{"compound": "hexafluoroacetylacetone (enol) adsorbed on aminated monoclinic HfO2(001), with 3.8 bridging NH2 and 3.8 bridging OH per nm²", "system": "coverage 0.95 per nm², reacted: split into C5HO2F6 (on Hf) and H (on O), 1 O-H bond opened", "method": "RPBE-D3//r2SCAN+rVV10", "remark": "not checked against measurements; the surface is metastable, as it has a lower form; other products may be lower", "reaction energy for chemisorption from the gas, with reaction at the surface (negative = exothermic) [eV]": -1.14}